Simulation summary

When a (100)-oriented orthorhombic Mg3SSe2 surface (Immm) (3.8-Å-thick slab) is calculated with PET-OMat-S (machine-learned potential), the surface formation energy is 0.5 J m⁻².
We ran r2SCAN+SOC on a (11-20)-oriented hexagonal KSrSb surface (P63/mmc) (11.5-Å-thick slab) (remark: doubtful: it includes the strain energy of another functional's geometry) and found that its surface formation energy is 0.5 J m⁻².
We ran r2SCAN meta-GGA on the (110) surface of Co4Pt5Ni (P4/mmm) (5.7 Å film) and found that its surface formation energy is 2.2 J m⁻².
When the (010) surface of FeCoPt2 (Cm) (4.0 Å film) is calculated with r2SCAN meta-GGA (remark: doubtful: it includes the strain energy of another functional's geometry), the surface formation energy is 2.1 J m⁻².
When a (110)-oriented monoclinic Ba8Pt3Pd2 surface (C2/m) (7.6-Å-thick slab) is calculated with DFT (PBEsol), the surface formation energy is 0.5 J m⁻².
We ran PET-OMat-S (machine-learned potential) on a (001)-oriented monoclinic Pt3Au2Cu4 surface (C2/m) (15.6-Å-thick slab) and found that its surface formation energy is 1.8 J m⁻².
We ran optB88-vdW on a (110) slab of baddeleyite (zirconia) (10.9-Å-thick slab) (remark: doubtful: it includes the strain energy of another functional's geometry) and found that its surface formation energy is 1.6 J m⁻². Experiment gives ZrO2 (monoclinic, P21/c) a mean surface energy of 3.4 J/m² (surface enthalpy, anhydrous surface, averaged over facets, calorimetry on nanoparticles).
When a (001)-oriented tetragonal Pd4As surface (P-421c) (5.7-Å-thick slab) is calculated with r2SCAN meta-GGA, the surface formation energy is 1.5 J m⁻².
We ran BEEF-vdW on the (110) surface of YSc2Pd3 (P4/mmm) (9.4 Å film) (remark: doubtful: it includes the strain energy of another functional's geometry) and found that its surface formation energy is 1.1 J m⁻².
We ran DFT (PBEsol) on a (010)-oriented monoclinic FeAuSb4 surface (P21/c) (6.4-Å-thick slab) and found that its surface formation energy is 0.7 J m⁻².
When the (110) surface of VRu2Zn (Fm-3m) (6.3 Å film) is calculated with SevenNet-0 (machine-learned potential), the surface formation energy is 2.2 J m⁻².
When the (110) surface of TaMo (I4/mmm) (14.4 Å film) is calculated with CHGNet 0.3.0 (machine-learned potential), the surface formation energy is 2.3 J m⁻².
When a (001)-oriented perovskite neodymium scandate surface (11.1-Å-thick slab) is calculated with rigid-ion Morse (force field), the surface formation energy is 1.5 J m⁻².
We ran HSE06 hybrid DFT on a (110) slab of monoclinic manganese gallate (MnGa2O4) (C2/m) (11.5-Å-thick slab) (remark: not the ground state) and found that its surface formation energy is 0.9 J m⁻².
We ran DFT-LDA on a (100) slab of monoclinic cobalt digermanide (CoGe2) (C2/m) (14.4-Å-thick slab) (remark: doubtful: it includes the strain energy of another functional's geometry) and found that its surface formation energy is 1.4 J m⁻².
We ran r2SCAN+rVV10 on the (10-10) surface of SrNiSi2 (R-3m) (4.5 Å film) and found that its surface formation energy is 1.3 J m⁻².